orthorhombic TiCu₃Al₈ [C222, #21], at 12 GPa by AM05 → mean density of states in a window of roughly ±0.4 eV centred on E_F 0.380 states/eV per atom
monoclinic PtPdV₆Si₄ [Pm, #6], on the lattice of PtPdNi6Si4 by DFT (PBEsol) → mean density of states in a window of roughly ±0.4 eV centred on E_F 0.659 states/eV per atom
monoclinic NbMo₂Pt₂Ga₆ [Cm, #8], on the lattice of NbMo2Pt2Al6 by hybrid DFT (HSE06) (remark: doubtful: this method may have relaxed the cell to another structure than the given one) → mean density of states in a window of roughly ±0.4 eV centred on E_F 0.423 states/eV per atom
tetragonal Fe₂CoPd₉ [P4/mmm, #123], +2.25% shear strain between [001] and [100] by optPBE-vdW → mean density of states in a window of roughly ±0.4 eV centred on E_F 1.138 states/eV per atom, DOS spin polarization near E_F -53.31 %, highest spin moment of any atom 3.194 Bohr magnetons
cubic Cu₄Cd₃SnBi₄ [P4̄3m, #215] by DFT (PBEsol) → mean density of states in a window of roughly ±0.4 eV centred on E_F 0.348 states/eV per atom
tetragonal MgAu₄P₂ [P4₂/mnm, #136] by PBEsol+D3 → mean density of states in a window of roughly ±0.4 eV centred on E_F 0.184 states/eV per atom
trigonal Ti₃Re₈Al [P3m1, #156], +3% biaxial strain in the (0001) plane, other dimensions held by SOGGA (remark: doubtful: the average over energy may be far from the value at the Fermi level itself, and can even change the other way) → mean density of states in a window of roughly ±0.4 eV centred on E_F 0.870 states/eV per atom
monoclinic Y₅HfN₆ [C2/m, #12], at 10 GPa by MS0 → mean density of states in a window of roughly ±0.4 eV centred on E_F 0.115 states/eV per atom